DFT results

Bi2O2Se (I4/mmm) | HSE06 | calculated bandgap energy: 1.1 eV